Calculated properties

r²SCAN gives a H–vacancy defect pair (H_i–V_B) in h-boron nitride in P6_3/mmc, no. 194 (at the measured lattice, charge -2, C1 symmetry) (remark: the structure may be metastable in r2SCAN) a H-N bond distance at the defect site of 1.058 Å, a H···N distance from the defect H atom to the nearest acceptor it points toward of 1.661 Å and a net spin magnetic moment of 0 μ_B.
PBEsol at r2SCAN's lattice predicts that a H–Fe defect pair (H_i–Fe_Ga) in wurtzite gallium nitride (+1 charge state, C_3v configuration) has a H-N bond distance at the defect site of 1.033 Å.